Compound; Space group; Theory; Result
CaAl2ZrO6; R32; PBE; "volumetric mass density 4.603 g/cm³; mean nearest-neighbour distance 1.953 Å; unit cell dimension a 5.258 Å; c-axis lattice parameter 12.71 Å; ⟨dNN⟩ (Ca site, 12-fold coordination) 2.649 Å"
Li2Ag; P6/mmm; PBEsol; "volumetric mass density 4.317 g/cm³; mean nearest-neighbour distance 2.624 Å; unit cell dimension a 4.423 Å; c-axis lattice parameter 2.764 Å; ⟨dNN⟩ (Ag site, 14-fold coordination) 2.884 Å"
CHf4N5Ti2; No. 164; r²SCAN; "volumetric mass density 11.16 g/cm³; mean nearest-neighbour distance 2.210 Å; unit cell dimension a 3.093 Å; c-axis lattice parameter 16.01 Å; ⟨dNN⟩ (Ti site, 6-fold coordination) 2.190 Å"
Cl6CoRb2Zn; No. 164; r²SCAN; "volumetric mass density 3.316 g/cm³; mean nearest-neighbour distance 2.652 Å; unit cell dimension a 7.023 Å; c-axis lattice parameter 5.954 Å; ⟨dNN⟩ (Co site, 6-fold coordination) 2.435 Å"